Simulation summary

[HSE06+BSE] InBr3 (C2/m): electron–hole binding energy of the lowest direct excitonic state = 1.005 eV, photon energy of the first optically allowed exciton resonance = 3.311 eV, real part of the complex refractive index at 589 nm with excitonic effects = 2.149
[HSE06+BSE] orthorhombic tridymite (SiO2) (C2221): electron–hole binding energy of the lowest direct excitonic state = 1.425 eV, real part of the complex refractive index at 589 nm with excitonic effects = 1.558; vs experimental value: SiO2 (amorphous): refractive index = 1.458 (visible); SiO2 (α-quartz, P3121): exciton binding energy = 0.6 eV (single crystal, approximate, absorption edge minus first exciton peak)
[G0W0+BSE] scheelite-type MoSrO4 (I41/a): electron–hole binding energy of the lowest direct excitonic state = 1.749 eV, photon energy of the first optically allowed exciton resonance = 4.597 eV, real part of the complex refractive index at 589 nm with excitonic effects = 1.959; vs experimental value: refractive index = 1.91 (at 589 nm)
[HSE06+BSE] CsNa2BiBr6 (R3), +2.4% biaxial strain in the (0001) plane: electron–hole binding energy of the lowest direct excitonic state = 1.285 eV, photon energy of the first optically allowed exciton resonance = 3.392 eV, real part of the complex refractive index at 589 nm with excitonic effects = 2.131
[G0W0+BSE] monoclinic LaCa4B3O10 (Cm) (remark: doubtful): electron–hole binding energy of the lowest direct excitonic state = 0.822 eV, photon energy of the first optically allowed exciton resonance = 6.117 eV, real part of the complex refractive index at 589 nm with excitonic effects = 1.764
[G0W0+BSE] KCN (Cc): electron–hole binding energy of the lowest direct excitonic state = 3.327 eV, photon energy of the first optically allowed exciton resonance = 6.466 eV, real part of the complex refractive index at 589 nm with excitonic effects = 1.465; vs experimental value: KCN (Fm-3m): refractive index = 1.41 (single crystal, at 589 nm, 298 K)
[HSE06+BSE] triclinic VAg2AsO6 (P-1): electron–hole binding energy of the lowest direct excitonic state = 0.601 eV, photon energy of the first optically allowed exciton resonance = 2.339 eV
[G0W0+BSE] monoclinic CaN2Cl2 (C2/m) (remark: doubtful: the result may have an error that comes from the set-up or the analysis): electron–hole binding energy of the lowest direct excitonic state = 3.905 eV
[HSE06+BSE] rhombohedral HfSrF6 (R-3m), same cell size and shape as SrTiF6: electron–hole binding energy of the lowest direct excitonic state = 2.459 eV, photon energy of the first optically allowed exciton resonance = 7.290 eV, real part of the complex refractive index at 589 nm with excitonic effects = 1.625
[G0W0+BSE] BaHfN2O8 (C2/m): electron–hole binding energy of the lowest direct excitonic state = 1.263 eV, photon energy of the first optically allowed exciton resonance = 5.218 eV, real part of the complex refractive index at 589 nm with excitonic effects = 1.793
[G0W0+BSE] monoclinic KSeO2F (P21/m), ε_[100] = +0.8%, uniaxial: electron–hole binding energy of the lowest direct excitonic state = 2.625 eV, photon energy of the first optically allowed exciton resonance = 4.532 eV, real part of the complex refractive index at 589 nm with excitonic effects = 1.581
[HSE06+BSE] KAgF2 (P63/mmc), -1.5% biaxial strain in the (11-20) plane: electron–hole binding energy of the lowest direct excitonic state = 1.732 eV
[HSE06+BSE] monoclinic Y2SrF8 (C2/m): electron–hole binding energy of the lowest direct excitonic state = 1.690 eV, photon energy of the first optically allowed exciton resonance = 7.795 eV, real part of the complex refractive index at 589 nm with excitonic effects = 1.634
[G0W0+BSE] trigonal WMnBaO6 (P312): electron–hole binding energy of the lowest direct excitonic state = 1.427 eV, photon energy of the first optically allowed exciton resonance = 2.352 eV
[HSE06+BSE] zircon-type LuPO4, ε_[001] = -1.5%, uniaxial (remark: doubtful): electron–hole binding energy of the lowest direct excitonic state = 2.215 eV, photon energy of the first optically allowed exciton resonance = 5.942 eV, real part of the complex refractive index at 589 nm with excitonic effects = 1.862; vs experimental value: unstrained LuPO4 (I41/amd): refractive index = 1.675 (at 589 nm, in the basal plane)
[QSGW+BSE] hexagonal LiF2H (P63/mmc): electron–hole binding energy of the lowest direct excitonic state = 2.589 eV, photon energy of the first optically allowed exciton resonance = 12.69 eV, real part of the complex refractive index at 589 nm with excitonic effects = 1.327; vs experimental value: LiF2H (R-3m): refractive index = 1.319 (at 589 nm, middle principal value)
[HSE06+BSE] monoclinic NbGaO4 (C2/m): electron–hole binding energy of the lowest direct excitonic state = 1.003 eV, photon energy of the first optically allowed exciton resonance = 4.669 eV, real part of the complex refractive index at 589 nm with excitonic effects = 2.154
[HSE06+BSE] trigonal InLiCs2Cl6 (P-3m1): electron–hole binding energy of the lowest direct excitonic state = 1.278 eV, photon energy of the first optically allowed exciton resonance = 4.156 eV, real part of the complex refractive index at 589 nm with excitonic effects = 1.837
[HSE06+BSE] wurtzite BeO, under biaxial strain of -1% in the (10-10) plane: electron–hole binding energy of the lowest direct excitonic state = 0.670 eV, photon energy of the first optically allowed exciton resonance = 9.064 eV, real part of the complex refractive index at 589 nm with excitonic effects = 1.789; vs experimental value: unstrained BeO (hexagonal, P63mc): refractive index = 1.719 (293 K); unstrained BeO (wurtzite, P63mc): exciton binding energy = 175 meV, or 0.175 eV
[HSE06+BSE] Mg2SiO4 (P-3m1), +1% biaxial strain in the (0001) plane: electron–hole binding energy of the lowest direct excitonic state = 0.737 eV, real part of the complex refractive index at 589 nm with excitonic effects = 1.718; vs experimental value: unstrained Mg2SiO4 (olivine): refractive index = 1.651 (at 589 nm, mean index)
[HSE06+BSE] LaTaO4 (Cmc21) (remark: doubtful): electron–hole binding energy of the lowest direct excitonic state = 0.434 eV, real part of the complex refractive index at 589 nm with excitonic effects = 2.243
[HSE06+BSE] double perovskite NbScBa2O6: electron–hole binding energy of the lowest direct excitonic state = 0.655 eV, real part of the complex refractive index at 589 nm with excitonic effects = 2.257
[HSE06+BSE] BaO (F-43m): electron–hole binding energy of the lowest direct excitonic state = 0.625 eV, photon energy of the first optically allowed exciton resonance = 4.069 eV, real part of the complex refractive index at 589 nm with excitonic effects = 2.098; vs experimental value: BaO (Fm-3m): exciton binding energy = 56 meV, or 0.056 eV; BaO (rock-salt, Fm-3m): refractive index = 1.98 (at 589 nm)
[evGW0+BSE] K3PS3 (R3m): electron–hole binding energy of the lowest direct excitonic state = 1.314 eV, photon energy of the first optically allowed exciton resonance = 4.217 eV, real part of the complex refractive index at 589 nm with excitonic effects = 1.976